First-principles data

* BiSbSeTe2 (C2/m), sheet, 3-layer: HSE06@PBE calculated band gap 0.52 eV